| crystal | method | right-atom Si 2p core level shift [eV] |
|---|---|---|
| HSi–Si(CH$_{3}$) dimer structure (ε = −0.5%) | Quantum ESPRESSO (PBE, equivalent core) | 0.39 |